tetragonal PtNiMg₂ (space group No. 139) / DFT-r2SCAN / modulus of rigidity (G) 53.5 GPa / E 139 GPa / Poisson's coefficient ν 0.30 / density 8.59 g/cm³ / bulk modulus of elasticity 118 GPa / elastic anisotropy (universal index) 2.2
orthorhombic Ga₂ZnBa₂ (space group No. 71) / DFT-r2SCAN / σ_abs/V for a small spherical nanoparticle in water at λ = 400–700 nm 17 μm²/μm³ / σ_abs/V for a small spherical nanoparticle in water at λ = 700–1350 nm 6.0 μm²/μm³
orthorhombic Ga₆Fe₆Gd (space group No. 71) / DFT-r2SCAN / modulus of rigidity (G) 70.1 GPa / E 177 GPa / Poisson's coefficient ν 0.26 / density 8.14 g/cm³ / bulk modulus of elasticity 125 GPa / elastic anisotropy (universal index) 0.37
hexagonal Al₃PdNi₂Hf₃ (space group No. 189) / DFT-r2SCAN / principal component of the electric field gradient at the aluminum site 0.95 ×10²¹ V/m² / electric field gradient asymmetry η at the aluminum nucleus 0.20 / Al NQCC (absolute value) 3.36 MHz / highest zero-field quadrupole resonance frequency of the Al nuclei 1.00 MHz
triclinic TiIn₂RbI₆ (space group No. 1) / r2SCAN+U+rVV10 / atomic volume 42 Å3/atom
C10H10F2N6O6 (space group P21/c) / r2SCAN+rVV10 / average Bader volume of C 6.2 Å3 / average Bader volume of H 2.6 Å3 / average Bader volume of O 16.9 Å3 / average Bader volume of N 14.0 Å3 / average Bader volume of F 14.2 Å3
monoclinic Sn₄AuAg₂ (space group No. 12) / DFT-r2SCAN / stiffness matrix element C46 4.7 GPa
monoclinic Ga₂RuLu (space group No. 11) / DFT-r2SCAN / imaginary part of the dielectric constant due to interband transitions at 3 eV 13 / imaginary part of the dielectric constant due to interband transitions at 5 eV 9.5
rhombohedral FrICl₂ (space group No. 166) / r2SCAN+rVV10 / first-neighbor distance r(I–Cl) 2.56 angstrom / first-neighbor distance r(Fr–Cl) 3.61 angstrom
hexagonal Sn₃PdNi₂Sc₃ (space group No. 189) / DFT-r2SCAN / atomic volume 18 Å3/atom
PuSn2F8 (space group C2/m) / r2SCAN+rVV10 / ΔE_f -3.1 eV per atom
tetragonal RaTe₂ (space group No. 140) / r2SCAN+rVV10 / n(Te 5s) per atom summed over filled states 1.9 / occupied Te 5s band centre relative to the VBM -10.87 eV / n(Te 5p) per atom summed over filled states 4.8 / occupied Te 5p band centre relative to the VBM -2.34 eV
Co2Ni3 (space group C2/m) / DFT-r2SCAN / Co 3d PDOS at E_F (states/eV/Co atom) 0.77 / Ni 3d PDOS at E_F (states/eV/Ni atom) 0.97
orthorhombic Zr₆Hf₃O (space group No. 36) / DFT-r2SCAN / average Bader volume of Hf 25.1 Å3 / average Bader volume of Zr 20.8 Å3 / average Bader volume of O 10.2 Å3
V2MoAl (space group Ama2) / DFT-r2SCAN / bulk elastic modulus 188 GPa
triclinic InHg₂RbI₄ (space group No. 1) / r2SCAN+rVV10 / In NQCC (absolute value) 66.0 MHz / highest zero-field quadrupole resonance frequency of the In nuclei 10.6 MHz